Simulation summary

Formula	Space group	Case	Functional	Remark	Isotropic HFCC for ¹³C [MHz]	¹³C anisotropic hyperfine parameter b (A∥ = a + 2b) [MHz]	net spin within the atom's Voronoi cell [electrons]	Spin-up minus spin-down s occupation in the atom's PAW sphere [electrons]	net p-electron spin within the atom's projector augmented-wave sphere [electrons]
4H-silicon carbide	P6_3mc	Si-site Fe (FeSi), 4H polytype, charge -2, spin 2, on the hexagonal site of Si, about Cs symmetry, nucleus: C with 3 Si at 1.82 to 1.83 Å and 1 Fe at 2.04 Å, 2.04 Å from the atom with the most spin	HSE06	sensitive to the k-mesh	-3.38	1.60	0.049	-0.002	0.010